* TaNb<sub>3</sub> (#225): LDA mean density of states in a window of roughly ±0.2 eV centred on E<sub>F</sub> 1.421 states/eV per atom, average v<sub>F</sub> 5.516 10⁵ m/s